DFT results

MgPb2SnSe2S2 [P2/m] / BLYP (remark: doubtful: the cell and its end members may not have kept one structure) / energy of mixing ΔE_mix (reference states: MgPb2SnS4 and MgPb2SnSe4, both in space group P2/m) 17.84 meV atom⁻¹